Simulation summary

Formula & Symmetry & lab value & Functional & ν (Hill average) & Longitudinal acoustic velocity (polycrystalline average) [km s⁻¹] & Polycrystalline transverse sound velocity [km s⁻¹] & θ$_{D}$ from elastic constants [K] \\
\hline
alpha-Ge & - & Poisson's ratio = 0.278 (close to -s12/s11, cube-axis value), longitudinal speed of sound = 5.5 km/s (single crystal), transverse speed of sound = 3.2 km/s (cubic), Debye temperature = 375 K (single crystal, from elastic constants, measured elastic constants) & PBEsol & 0.217 & 5.017 & 3.015 & 349.1 \\
fcc Ag & - & Poisson's ratio = 0.367 (fcc), longitudinal speed of sound = 3.65 km/s (isotropic), transverse speed of sound = 1.6 km/s (isotropic), Debye temperature = 214 K (from elastic constants, from room-temperature elastic data) & rev-vdW-DF2 & 0.361 & 3.691 & 1.720 & 221.2 \\
zinc-blende GaP & F-43m & Poisson's ratio = 0.31 (single crystal), longitudinal speed of sound = 6.32 km/s (298 K), transverse speed of sound = 3.75 km/s, Debye temperature = 445 K (cubic, 300 K) & MACE-MPA-0 (machine-learned potential) & 0.281 & 5.811 & 3.209 & 386.5 \\